DFT results

HSE06-D3(BJ)//r2SCAN+rVV10 with a ωB97M-V cluster correction run on hydroxylated α-quartz SiO2(0001) (9.7 geminal silanols/nm²), etch step (*O)SiF3 + H(g) → *O• + SiHF3(g) (H• breaking the last Si-O back bond, from the Si side; once the site has reacted with 1 HF), simulation box with 1.44 nm² in-plane area (remark: r2SCAN+rVV10 missed its lab check on barriers; a lower path may exist; semilocal DFT tends to lower or remove radicals' barriers) finished: E_a (from the adsorbed state) = 1.88 eV, E(TS) − E(separated reactants) = 1.89 eV, reverse activation energy relative to the adsorbed products = 0.18 eV, overall activation energy (maximum energy rise from any state to any later state, desorption included) = 2.12 eV